DFT results

- orthorhombic PbAu3Mg2Pr3 in Amm2: DFT (r2SCAN) (remark: 4f moments left out) net moment 0.0 μB/atom
- monoclinic Hf3Se2Br6 in P2/m: rev-vdW-DF2 net moment 0.0 μB/atom
- KBF4 in I-42m: DFT (r2SCAN) net moment 0.0 μB/atom
- tetragonal thallium(I) perrhenate in I-42m: DFT (r2SCAN) net moment 0.0 μB/atom